Simulation summary

compound, space group, case, method, remark, result
α-cristobalite SiO2(101) with 4.9 single silanols per nm², -, "surface O atom (bonded to Si, and to V of the adsorbate; 0.3 Å below the adsorbate-free surface's top heavy atom) beside the adsorbed product of the step O-VCl3* + H2O → O-VCl2(OH)* + HCl (earlier: VCl4 binds at O-H and loses Cl as HCl), coverage 0.61 per nm²", r2SCAN on r2SCAN+rVV10 geometries, the product may have lower forms, "ground-state Bader charge of O -1.33 e; Bader atomic charge q(O) in the core-hole final state, hole charge counted -0.81 e"
ordered Hf₀.₅Zr₀.₅O₂, Pc, "Sr at the Hf position paired with Y at the Zr position, ferroelectric orthorhombic phase with alternating (001) planes of Hf and Zr, q = -1", DFT (r2SCAN), -, "O Bader charge (one atom, 4.0 Å from the defect center) -1.33 e; O Bader charge (one atom, 4.2 Å from the defect center) -1.33 e"
"bare, unpassivated (110) In₀.₅Ga₀.₅As", -, "O atom (bonded to H and C) of intact adsorbed HCOOH, coverage = 0.69/nm2", r2SCAN on r2SCAN+rVV10 geometries, the alloy is an ordered stand-in, ground-state Bader charge of O -1.19 e
"(111) facet of In₂O₃ in the bixbyite structure, hydroxylated to 3.4 bridging OH per nm²", -, "surface O atom (bonded to H and 2 In; donating an H bond to O; 0.6 Å below the adsorbate-free surface's top heavy atom) beside reacted SiMe3Cl (split into C3H9Si (on O) and Cl (on In)), coverage = 0.56/nm2", r2SCAN on r2SCAN+rVV10 geometries, other products may be lower, "ground-state Bader charge of O -1.32 e; Bader atomic charge q(O) in the core-hole final state, hole charge counted -0.81 e"
bare TiO₂ anatase (101) surface, -, "O atom (bonded to C, and to Ti of the surface) of intact adsorbed EtCOOH, coverage = 0.86/nm2", r2SCAN on r2SCAN+rVV10 geometries, -, "ground-state Bader charge of O -1.26 e; Bader atomic charge q(O) in the core-hole final state, hole charge counted -0.73 e; screening electrons gained by the adsorbate with the core hole (Bader count, which overstates charge transfer) 0.16"
hydrogen-passivated Si(110) surface with one H per outermost Si atom, -, "O atom (in C5H3F6O2; bonded to C, and to Si of the surface; accepting an H bond from O) of reacted hexafluoroacetylacetone (enol) (turned into C5H3F6O2 (with H from the slab, on Si)), coverage = 0.80/nm2", r2SCAN on r2SCAN+rVV10 geometries, other products may be lower, "ground-state Bader charge of O -1.37 e; Bader atomic charge q(O) in the core-hole final state, hole charge counted -0.82 e; screening electrons gained by the adsorbate with the core hole (Bader count, which overstates charge transfer) 0.19"
monoclinic HfO2, P21/c, "S on O's site next to Y on Hf's site, charge +1, on the O site with 3 Hf at 2.04 to 2.14 Å", DFT (r2SCAN), -, "partial charge q from Bader analysis of one O atom 3.7 Å away from the defect center, the higher in signed value of 2 types there -1.29 e; Hf Bader charge (one atom, 3.7 Å from the defect center) 2.66 e; Hf Bader charge (one atom, 4.0 Å from the defect center) 2.65 e; O Bader charge (one atom, 4.6 Å from the defect center) -1.35 e; O Bader charge (one atom, 4.7 Å from the defect center) -1.33 e; O Bader charge (one atom, 5.5 Å from the defect center) -1.34 e"
W(110) with one threefold-site O atom per two top-layer W atoms (2×1 periodicity), -, "O atom (in O2Ru; bonded to Ru, and to 2 W of the surface) of reacted RuO4 (split into O2Ru (on W) and 2 × O (on W)), coverage = 0.88/nm2", r2SCAN on r2SCAN+rVV10 geometries, other products may be lower, "ground-state Bader charge of O -1.00 e; Bader atomic charge q(O) in the core-hole final state, hole charge counted -0.70 e; screening electrons gained by the adsorbate with the core hole (Bader count, which overstates charge transfer) 0.77"
β-Si₃N₄(0001) surface with 6.0 OH and 6.0 NH groups per nm², -, "surface O atom (bonded to Si, and to Zr of the adsorbate; accepting an H bond from N; 0.1 Å above the adsorbate-free surface's top heavy atom) beside reacted Zr(NEtMe)4 (turned into C12H33N4Zr (with H from the slab, on O)), coverage = 0.67/nm2", r2SCAN on r2SCAN+rVV10 geometries, "the surface is metastable, as it has a lower form; other products may be lower", "ground-state Bader charge of O -1.55 e; Bader atomic charge q(O) in the core-hole final state, hole charge counted -0.90 e"
hafnon (HfSiO₄), -, "Si-on-Hf antisite defect paired with Y at the Hf position, charge -1, atom: O with 2 Si at 1.63 to 1.72 Å and 1 Y at 2.25 Å, 1.7 Å from the defect", DFT (r2SCAN), -, ground-state Bader charge of O -1.60 e; O Bader charge variation ΔQ with respect to the perfect lattice -0.12 e
"Ge(100)-(2×1), with one H on each dimer atom", -, "O atom (in Cl2MoO2; bonded to Mo) of reacted MoO2Cl2 (inserted into a surface Ge-Ge bond), coverage 0.78 per nm²", r2SCAN on r2SCAN+rVV10 geometries, "other products may be lower; less sure, as electrons probably drifted into a level that the hole pulls down", "Bader atomic charge q(O) in the core-hole final state, hole charge counted -0.51 e; screening electrons gained by the adsorbate with the core hole (Bader count, which overstates charge transfer) 0.52"
cubic Y₂O₃, -, "Al at the Y position paired with Si at the Y position, charge +1, on the Y site with 6 O at 2.28 Å and the Y site with 6 O at 2.25 to 2.33 Å, atom: O with 1 Si at 1.66 Å and 2 Y at 2.42 to 2.47 Å, 1.7 Å from the defect", DFT (r2SCAN), -, ground-state Bader charge of O -1.58 e; O Bader charge variation ΔQ with respect to the perfect lattice -0.11 e